First-principles data

r²SCAN run on ZrHfSc2N4 [P4/mmm, No. 123], 1 + 1 superlattice finished: density = 7.456 g/cm³, mean distance to the nearest neighbour = 2.245 Å, lattice constant a = 3.199 Å, lattice constant c = 9.043 Å, mean distance from Hf to its 6 nearest neighbours = 2.248 Å, mean distance from Zr to its 6 nearest neighbours = 2.275 Å
r2SCAN+D3(BJ) run on NbSeS [R-3m], 2 + 2 superlattice finished: density = 5.388 g/cm³, mean distance to the nearest neighbour = 2.535 Å, lattice constant a = 3.416 Å, lattice constant c = 37.31 Å, mean distance from S to its 3 nearest neighbours = 2.482 Å, mean distance from Se to its 3 nearest neighbours = 2.587 Å
r²SCAN run on PbRh5 [Cmmm, No. 65] finished: density = 13.17 g/cm³, mean distance to the nearest neighbour = 2.695 Å, lattice constant a = 3.913 Å, lattice constant b = 11.84 Å, lattice constant c = 3.928 Å, mean distance from Pb to its 12 nearest neighbours = 2.818 Å
r²SCAN run on LaNiSnN [P4/nmm] finished: density = 7.539 g/cm³, mean distance to the nearest neighbour = 2.294 Å, lattice constant a = 3.907 Å, lattice constant c = 9.530 Å, mean distance from Sn to its nearest neighbour = 2.172 Å
GGA-PBEsol run on InBi [P21/m], 2 + 2 superlattice finished: density = 9.208 g/cm³, mean distance to the nearest neighbour = 3.126 Å, lattice constant a = 4.840 Å, lattice constant b = 4.952 Å, lattice constant c = 4.872 Å, β of the conventional cell = 90.14 °
r²SCAN run on InCr4 [I4/m, No. 87] (remark: not the ground state; doubtful) finished: density = 8.252 g/cm³, mean distance to the nearest neighbour = 2.493 Å, lattice constant a = 6.657 Å, lattice constant c = 2.932 Å, mean distance from In to its 14 nearest neighbours = 2.782 Å
r²SCAN run on MoWV8 [P4/m], 1 + 1 superlattice finished: density = 8.275 g/cm³, mean distance to the nearest neighbour = 2.600 Å, lattice constant a = 6.756 Å, lattice constant c = 3.021 Å, mean distance from W to its 8 nearest neighbours = 2.618 Å, mean distance from Mo to its 8 nearest neighbours = 2.609 Å
r²SCAN run on Pt3Ni3Cu2Rh2Ta2 [R3m, No. 160], 1 + 1 superlattice finished: density = 14.52 g/cm³, mean distance to the nearest neighbour = 2.452 Å, lattice constant a = 5.028 Å, lattice constant c = 22.82 Å, mean distance from Ni to its 6 nearest neighbours = 2.444 Å, mean distance from Pt to its 6 nearest neighbours = 2.504 Å
r²SCAN run on CuPd2La2 [Cmmm, No. 65] finished: density = 7.909 g/cm³, mean distance to the nearest neighbour = 2.773 Å, lattice constant a = 4.159 Å, lattice constant b = 14.35 Å, lattice constant c = 3.899 Å, mean distance from Cu to its 2 nearest neighbours = 2.642 Å
HSE run on TaNaO3 [R3c, No. 161] finished: density = 7.058 g/cm³, mean distance to the nearest neighbour = 2.032 Å, lattice constant a = 5.490 Å, lattice constant c = 13.62 Å, mean distance from Na to its 6 nearest neighbours = 2.528 Å [experiment: TaNaO3 (perovskite type, Pnma): density 7.119 g/cm³ (X-ray cell volume)]
GGA-PBEsol run on Ni3Co3Ir4 [Pmmn, No. 59], 2 + 2 superlattice finished: density = 15.59 g/cm³, mean distance to the nearest neighbour = 2.519 Å, lattice constant a = 2.614 Å, lattice constant b = 17.50 Å, lattice constant c = 5.222 Å, mean distance from Ni to its 12 nearest neighbours = 2.562 Å
HSE run on BiSbO4 [I4_1/a, No. 88] finished: density = 8.044 g/cm³, mean distance to the nearest neighbour = 1.984 Å, lattice constant a = 5.331 Å, lattice constant c = 11.47 Å, mean distance from Sb to its 4 nearest neighbours = 1.898 Å
r²SCAN run on NbTi [P-6m2, No. 187], 1 + 1 superlattice finished: density = 6.542 g/cm³, mean distance to the nearest neighbour = 2.913 Å, lattice constant a = 2.913 Å, lattice constant c = 4.863 Å, mean distance from Ti to its 12 nearest neighbours = 2.935 Å, mean distance from Nb to its 12 nearest neighbours = 2.935 Å
GGA-PBEsol run on Co3MoNb2Ti2 [P4mm, No. 99], 2 + 2 superlattice finished: density = 8.239 g/cm³, mean distance to the nearest neighbour = 2.610 Å, lattice constant a = 3.059 Å, lattice constant c = 11.94 Å, mean distance from Ti to its 14 nearest neighbours = 2.782 Å, mean distance from Nb to its 14 nearest neighbours = 2.823 Å
GGA-PBEsol run on Bi2Fe2Sr2N [C2/m, No. 12] (remark: not the ground state) finished: density = 7.813 g/cm³, mean distance to the nearest neighbour = 2.277 Å, lattice constant a = 11.87 Å, lattice constant b = 4.237 Å, lattice constant c = 7.512 Å, β of the conventional cell = 126.0 °
r²SCAN run on GaRhMo6 [Pm-3, No. 200] finished: density = 10.22 g/cm³, mean distance to the nearest neighbour = 2.529 Å, lattice constant a = 4.955 Å, mean distance from Mo to its 14 nearest neighbours = 2.879 Å